Simulation summary

Formula & Space group & Functional & Nearest neighbours (Ge–O) [Å] & Nearest neighbours (K–O) [Å] \\
\hline
K$_2$GeO$_2$ & P$\bar{1}$ & r2SCAN meta-GGA & 1.79 & 2.66 \\